Computed values

PET-MAD-S 1.6 (machine-learned potential) gives the Cuᵢ⁰ defect in Pt₄SSe₃Te₄ [P3m1, no. 156] (36-atom cell, μi = μi(pure element)) (remark: doubtful: it includes the strain energy of another functional's geometry) a formation energy of 1.08 eV.
SevenNet-0 (machine-learned potential) gives a neutral B interstitial in RhO2 [P42/mnm] (24-atom cell, O-rich) a formation energy of -3.68 eV.